Simulation summary

PtHf2Se4Te2, Te_Se[0] (site 2 of 4) in a sheet, 27-atom host supercell by LDA -> VBM depth below vacuum 4.92 eV
Al3NiPt2Hf3(10-10) [#189], 12.2 Å thick layer by optPBE-vdW (remark: doubtful) -> mean density of states in a window of roughly ±0.2 eV centred on E_F 0.580 states/eV per atom
Y2Sc2AlN5 [C2/m], (100) surface, 4.7 Å film by r2SCAN -> calculated E_g 0.00 eV
RhLaGeO(100) [#129], 8.2 Å thick layer by WC (remark: doubtful: it includes the strain energy of another functional's geometry) -> γ_surf 1.44 J/m2
Ga3Al2P3Sb2 [R3m], (11-20) surface, 4.0 Å film by HSE06 -> VBM depth below vacuum 5.84 eV
Zn3SrHg4O8 [#166] by HSE06 -> CBM effective mass 0.41 m0
Lu2Zr2O7 [C2/m] by HSE06 -> formation energy per atom -3.56 eV atom⁻¹
MgNi5, (010) film, about 11 Å thick, with Pd for the outermost Ni by r2SCAN -> mean density of states in a window of roughly ±0.2 eV centred on E_F 0.724 states/eV per atom, spin polarisation near the Fermi level -47.41 %, highest spin moment of any atom 0.701 μ_B
AlAgNiTa [#216], Co_Ni, 1/8 substitution by PBEsol -> a 6.183 Å, average distance from the impurity site to the 8 nearest atoms 2.654 Å, per-atom volume change ΔV/V_0 -0.144 %
Au4VHf(101) [#123], 12.8 Å thick layer by PET-OMat-S (machine-learned potential) -> γ_surf 1.63 J/m2
Al9Fe2Ba [#191] by LDA -> mean density of states in a window of roughly ±0.4 eV centred on E_F 0.568 states/eV per atom
Cd2Mg2TeSe3 [#5] by r2SCAN -> incompressibility 47 GPa
cubic BaF2, H_i[0], Ba-rich case, periodic cell with 24 atoms by LDA -> formation enthalpy 2.04 eV
Pt3Se4 [#166] by r2SCAN+rVV10 -> a 3.742 Å, cell parameter along the c axis 34.62 Å
Nb3Si2 [#127], As_Si, 1/12 substitution by HSE06 -> mean density of states in a window of roughly ±0.4 eV centred on E_F 0.457 states/eV per atom
Ir3Sc5 [#193], V_Ir[0], Sc-rich case, periodic cell with 32 atoms by PBEsol -> formation enthalpy 0.12 eV
ZrSb [#63] by r2SCAN -> mean density of states in a window of roughly ±0.4 eV centred on E_F 0.571 states/eV per atom
Pd4La2As3P [#115], V_Pd[0] (site 3 of 3), 40-atom host supercell by HSE06 -> mean density of states in a window of roughly ±0.4 eV centred on E_F 0.324 states/eV per atom
Be2HgZnSe4 [Cm], (010) surface, 9.7 Å film by r2SCAN+D3(BJ) -> VBM depth below vacuum 5.82 eV
LiTl2TiCl6, (10-10) film, about 12 Å thick (on the ordered crystal's own axes) by PBEsol -> mean density of states in a window of roughly ±0.2 eV centred on E_F 0.611 states/eV per atom, spin polarisation near the Fermi level 99.99 %, highest spin moment of any atom 0.801 μ_B
SiGe [#1], V_Ge[0] (site 3 of 7), 28-atom host supercell by LDA (remark: doubtful) -> total magnetization of the cell 0.221 μ_B, highest spin moment of any atom 0.119 μ_B
NbHf4C2N3 [#107], V_Nb[0], vs. pure elements, 50 atoms/cell by r2SCAN+SOC (remark: doubtful: it includes the strain energy of another functional's geometry) -> formation enthalpy 3.80 eV
Hg6S5Te [#5], Cl_S (site 3 of 3), 1/15 substitution by HSE06+D3(BJ) (remark: doubtful) -> calculated largest energy gap near the Fermi level 0.780 eV
CuLa3 [#123] by HLE17 -> mean density of states in a window of roughly ±0.2 eV centred on E_F 2.435 states/eV per atom, Fermi velocity averaged over the Fermi surface 1.789 10⁵ m/s